First-principles data

| Crystal | System | Method | Remark | Result |
|---|---|---|---|---|
| vacant O site near the boundary between non-crystalline ZrO₂ and non-crystalline Al₂O₃ | a-Al₂O₃ side, 0.1 Å from interface 1, local coordination 1 Al + 2 Zr | HISS | one site in one model; the glass itself may hold the carrier; the same calculation in HSE06 missed its lab check | defect level (-1/-2) above EV of a-ZrO₂ 5.82 eV |
| interstitial H near the interface of amorphous ZrO2 on amorphous SiO2 | 4.6 Å into the amorphous ZrO2 from interface 1, bonded to 1 O at charge +1, bonded to 3 Zr at charge -1 | TASK | one site in one model; one charge is only metastable; the glass itself may hold the carrier; the H stays a proton, with its electrons on the stack's own atoms; the same calculation in HSE06 missed its lab check | defect level (+1/0) above EV of a-ZrO₂ 4.95 eV |